Simulation summary

CdTe in Im-3 by r2SCAN+rVV10 -> formation energy per atom 0.0 eV per atom [experiment: CdTe (zincblende, F-43m): formation enthalpy = -22.1 kcal/mol]
ZnFe2GeN4 in Pc by DFT (r2SCAN) -> density 5.65 g/cm³, energy relative to competing phases 23 meV per atom, atomization energy per atom 4.45 eV per atom
TiGeO3 in R-3 by HSE06 with spin-orbit coupling -> ΔE_g (smallest vertical gap minus band gap, HSE06 with SOC) 0.46 eV, HSE06 energy gap without minus with spin-orbit interaction 0.00 eV
Ir2TiO6 in C2/m by DFT (r2SCAN) -> formation energy per atom -1.6 eV per atom
MgSn2O5 in Cc, no spin by r2SCAN+U+rVV10 -> computed band gap 2.7 eV
BePt in P4/mmm by DFT (r2SCAN) -> mean atomic volume 11 Å3/atom
Zn2AsN3 in Cmc21 by DFT (r2SCAN) -> formation energy per atom -0.1 eV per atom
SnZn3Ti2 in Amm2 by DFT (r2SCAN) -> magnetic moment 0.0 μB per atom
Sc2Ag3 in I4/mmm by DFT (r2SCAN) -> magnetic moment 0.0 μB per atom
Pd2CoMn3 in P4/mmm by DFT (r2SCAN) -> magnetic moment 2.3 μB per atom
TeS2 in P-3m1 by G₀W₀@HSE06 with spin-orbit coupling -> E_inv (G0W0, negative for inverted bands) 0.82 eV, G₀W₀ margin of the topological class 0.82 eV
LiI in Fm-3m by G0W0 with the Bethe-Salpeter equation (from r2SCAN) -> computed optical gap E_opt from G_0W_0 plus the Bethe-Salpeter equation 6.04 eV, energy of the lowest-lying direct excitonic state at the G₀W₀+BSE level 6.04 eV, computed exciton binding energy included in the optical gap 0.40 eV [experiment: band gap = 6.0 eV]
Mn4BaF11 in P21 by DFT (r2SCAN) -> G 18 GPa, Young's modulus 49 GPa
SnTiSc2O6 in P-1 by r2SCAN+rVV10 -> magnetic moment 0.0 μB per atom
PtNiDyO4 in P21/c by r2SCAN+U -> density 9.96 g/cm³, energy relative to competing phases 107 meV per atom, DOS at E_F 0.29 per eV per atom
Zn5Ta3Ba in Cmce by DFT (r2SCAN) -> density 9.53 g/cm³, energy relative to competing phases 35 meV per atom, atomization energy per atom 3.84 eV per atom, DOS at E_F 0.45 per eV per atom
CuGa3O6 in P21/m by DFT (r2SCAN) -> largest local moment 0.95 μ_B, magnetisation μ_0M 0.00 T, magnitude of the spin polarisation of the Fermi-level density of states 0.00 %, energetic preference for ferromagnetism over the lowest-lying alternative ordering -12 meV per magnetic atom
Nb2Sr in Fd-3m by DFT (r2SCAN) -> mean atomic volume 25 Å3/atom
Fe6CdAg4Cs2F26 in R-3m by r2SCAN, by a search for non-collinear orders -> net magnetisation with non-collinear spins allowed 0.00 μB per formula unit
RuRhBiO6 in P4mm by r2SCAN+rVV10 -> density 7.41 g/cm³, energy relative to competing phases 217 meV per atom, atomization energy per atom 4.53 eV per atom, DOS at E_F 0.38 per eV per atom
MoSbO4 in I41md by hybrid DFT (HSE06) -> HSE06-calculated average altermagnetic (AM) splitting of opposite-spin bands 0.073 eV
Mn13O24P2 in I4122 by r2SCAN+U -> G 80 GPa, Young's modulus 208 GPa
C49 HfSi2 in Cmcm by DFT (r2SCAN) -> formation energy per atom -0.6 eV per atom
VGa2CuN4 in Pmn21 by DFT (r2SCAN) -> formation energy per atom -0.5 eV per atom